First-principles data

We ran rev-vdW-DF2 on PdTiGe (space group P-62m, #189) (ε_biax = -3% in the (0001) plane) and found that its density of states within about 0.2 eV of the Fermi energy is 0.587 states/eV per atom. We ran WC on GePb4C5 (space group R3m, #160) and found that its density of states within about 0.2 eV of the Fermi energy is 0.287 states/eV per atom. In experiments on MnAu2 (I4/mmm), the ordered moment is 3.04 μB (tetragonal, for Mn, 290 K). When MnAu2 (space group I4/mmm) is calculated with PBEsol, the density of states within about 0.2 eV of the Fermi energy is 0.311 states/eV per atom, the Fermi-surface average of vF is 8.137 10⁵ m/s, the spin polarisation of the electronic states near the Fermi level is -0.30 % and the largest single-site spin moment (m_max) is 3.809 μB. We ran GFN1-xTB (tight binding) on NbWS4 (space group P-6m2, #187) (ε_biax = +0.5% in the (0001) plane) and found that its density of states within about 0.2 eV of the Fermi energy is 0.751 states/eV per atom, its strain energy is 0.600 meV per atom and its avg. in-plane stress (+ = tension) is 0.950 GPa. When InAuCs2Br6 (space group Fm-3m, #225) (at p = 1.5 GPa) is calculated with rSCAN, the density of states within about 0.2 eV of the Fermi energy is 0.122 states/eV per atom. When face-centered cubic Pt is calculated with LDA, the density of states within about 0.2 eV of the Fermi energy is 1.753 states/eV per atom and the Fermi-surface average of vF is 4.415 10⁵ m/s. When purple plague (Al2Au) (at p = 5 GPa) is calculated with r2SCAN, the density of states within about 0.2 eV of the Fermi energy is 0.284 states/eV per atom and the Fermi-surface average of vF is 11.36 10⁵ m/s. We ran WC on NbZrCN (space group P4/mmm, #123) (uniaxially strained by -0.5% along [001]) and found that its density of states within about 0.2 eV of the Fermi energy is 0.359 states/eV per atom, its Fermi-surface average of vF is 7.864 10⁵ m/s, its strain energy is 0.666 meV per atom and its longitudinal stress in uniaxial tension (+) or compression (−) is -3.389 GPa. We ran PBE on Al4Ti (space group R-3m, #166) (in the unit cell of CoAl4) and found that its density of states within about 0.2 eV of the Fermi energy is 0.534 states/eV per atom, its direction-averaged Drude plasma frequency is 6.334 eV, its basal-plane Drude plasma energy ħω_p is 7.310 eV, its bare c-axis plasma frequency ωp,c is 3.672 eV, its bulk resistivity × MFP, directional mean is 9.047 10⁻¹⁶ Ω m² and its basal-plane ρλ is 7.091 10⁻¹⁶ Ω m². We ran PBE on Heusler SnFe2Ti (space group Fm-3m, #225) (ε_biax = -0.5% in the (001) plane) (remark: doubtful) and found that its density of states within about 0.2 eV of the Fermi energy is 0.127 states/eV per atom. We ran PBE on CoPt6Si (space group P4/mmm, #123) (at p = 1.5 GPa) and found that its density of states within about 0.2 eV of the Fermi energy is 1.019 states/eV per atom, its spin polarisation of the electronic states near the Fermi level is -34.87 % and its largest single-site spin moment (m_max) is 2.175 μB. When S (space group Pm-3m) (+0.5% uniaxial strain along [111]) is calculated with TPSS, the density of states within about 0.2 eV of the Fermi energy is 0.471 states/eV per atom and the Fermi-surface average of vF is 14.80 10⁵ m/s. We ran PBE on Mo3TiN2 (space group Imm2, #44) (ε_biax = -1% in the (001) plane) and found that its density of states within about 0.2 eV of the Fermi energy is 0.396 states/eV per atom, its strain energy is 4.503 meV per atom and its avg. in-plane stress (+ = tension) is -5.909 GPa. We ran rev-vdW-DF2 on TiVGe2Si2 (space group F222, #22) and found that its density of states within about 0.2 eV of the Fermi energy is 0.375 states/eV per atom. We ran WC on ordered NiGe0.5Si0.5 (space group Pmc21, #26) (ε_biax = -1.5% in the (001) plane) and found that its density of states within about 0.2 eV of the Fermi energy is 0.281 states/eV per atom, its strain energy is 3.041 meV per atom and its avg. in-plane stress (+ = tension) is -2.847 GPa. When MoPt9 (space group P-6m2) is calculated with r2SCAN, the density of states within about 0.2 eV of the Fermi energy is 1.315 states/eV per atom.